Calculated properties

formula; space group; system; method; remark; specific surface energy [J/m^2]
TlWSbO6; Ima2; (110) surface; r²SCAN+rVV10; -; 1.10
(101) calcium ferrite-type CaAl2O4 surface; -; -; DFT (r2SCAN); -; 1.71
(0001) As1 Ca2 Cl1 surface; R-3m; -; r²SCAN+rVV10; -; 0.46
CeTh3O8; R-3m; (10-14) surface; DFT (r2SCAN); -; 0.93
(10-1) As2 O1 Se2 surface; P-1; -; r²SCAN+rVV10; -; 0.19
Tm3MgIr4; R-3m; (01-15) surface; DFT (r2SCAN); -; 1.94
ZrOSe; P213; (211) surface; DFT (r2SCAN); -; 0.89
Ni2Pd3; C2/c; (100) surface; DFT (r2SCAN); -; 1.55
(100) Hf3 Si3 Zn1 surface; C2/m; -; DFT (r2SCAN); -; 1.70
(31-3) Ag1 Al1 Cd2 S4 surface; Cm; -; DFT (r2SCAN); -; 0.44
(331) In1 Li2 Pd1 surface; F-43m; -; r²SCAN+rVV10; -; 1.02
(10-1) Sr2 Te6 Y3 surface; C2/m; -; r²SCAN+rVV10; -; 0.49
(001) Mo2 Ru1 Se4 surface; P-1; -; DFT (r2SCAN); -; 0.26
(110) Co3 Fe2 surface; I4/mmm; -; DFT (r2SCAN); -; 2.68
(1-10) Au1 Br2 S2 Se4 surface; P-1; -; r²SCAN+rVV10; -; 0.19
SrLa2WO7; P21/c; (11-1) surface; DFT (r2SCAN); -; 0.99
(001) B1 Co1 Mo1 surface; Pnma; spin-paired calculation; DFT (r2SCAN); -; 3.69
(310) La4 Te3 surface; I-43d; -; DFT (r2SCAN); -; 0.73
(10-11) h-Fe7C3 surface; -; -; DFT (r2SCAN); -; 2.15
Cu2Se3; Pmma; (201) surface; DFT (r2SCAN); -; 0.35
(11-1) thortveitite-type calcium pyroarsenate surface; C2/m; -; DFT (r2SCAN); perhaps lowered by a distortion; 0.75
(010) Hg8 In1 surface; C2/m; -; r²SCAN+rVV10; -; 0.51
(113) Mg1 Ru4 Si3 surface; P4/mmm; -; DFT (r2SCAN); -; 2.14
CaNiGa2; Cmcm; (010) surface, no spin; DFT (r2SCAN); -; 0.89